DFT results

RPBE on r2SCAN geometries predicts that Ti substituting for Ni in amorphous Ni<sub>50</sub>Ta<sub>50</sub> (averaged over sites) (remark: the same calculation in r2SCAN missed its lab check; a learned potential made the glass; some hops end in hardly any well; only 1 site gave a value; sites were chosen for an easy hop of the host's atom) has a vacancy-mechanism activation energy referenced to Ni self-diffusion, ΔE<sub>m</sub> − E<sub>b</sub> with E<sub>b</sub> positive for attraction of 0.66 eV.
PBEsol on r2SCAN geometries predicts that Re substituting for Ni in amorphous Ni<sub>55</sub>W<sub>45</sub> (averaged over sites) (remark: the same calculation in r2SCAN missed its lab check; a learned potential made the glass; only 1 site gave a value; sites were chosen for an easy hop of the host's atom) has a vacancy-mechanism activation energy referenced to Ni self-diffusion, ΔE<sub>m</sub> − E<sub>b</sub> with E<sub>b</sub> positive for attraction of 0.05 eV.
PBEsol on r2SCAN geometries predicts that Ag substituting for Ni in amorphous Ni<sub>50</sub>Zr<sub>50</sub> (averaged over sites) (remark: the same calculation in r2SCAN missed its lab check; a learned potential made the glass; only 1 site gave a value; sites were chosen for an easy hop of the host's atom) has a vacancy-mechanism activation energy referenced to Ni self-diffusion, ΔE<sub>m</sub> − E<sub>b</sub> with E<sub>b</sub> positive for attraction of -0.15 eV.
PBEsol on r2SCAN geometries gives B substituting for Ni in amorphous Ni<sub>50</sub>Zr<sub>50</sub> (averaged over sites) (remark: the same calculation in r2SCAN missed its lab check; a learned potential made the glass; only 2 sites gave a value; sites were chosen for an easy hop of the host's atom) a vacancy-mechanism activation energy referenced to Ni self-diffusion, ΔE<sub>m</sub> − E<sub>b</sub> with E<sub>b</sub> positive for attraction of 0.51 eV.